Simulation summary

Within r²SCAN, the (100) facet of Ga2AlAs2Sb in I-4m2, tetragonal (8.4 Å film) is found to have a calculated Eg of 1.1 eV.

Within r²SCAN, the (11-20) facet of ordered In0.5Al0.5P in P3m1, trigonal (6.0 Å film) is found to have a surface energy σ of 0.8 J/m².

Within PBE+D3(BJ), ordered In0.75Ga0.25Se in Pm, monoclinic is found to have a me* of 0.07 m₀.

Within PBE+D3(BJ), a silicon-for-antimony substitution (Si_Sb) in SnBi2Sb2Te7 in P-3m1, trigonal (25% Si) is found to have a lattice constant a of 4.302 angstrom.